{"compound": "Hf", "space_group": "P63/mmc", "system": "Nb migration by the vacancy mechanism, on Hf's site, paired with a vacancy of Hf", "method": "r²SCAN", "magnetic moment of Nb in the lowest-energy state [Bohr magnetons]": 0, "ΔV_rel (ground state) [Å3]": -12.4, "d_min(Nb-Hf) in the lowest-energy configuration [Å]": 3.08}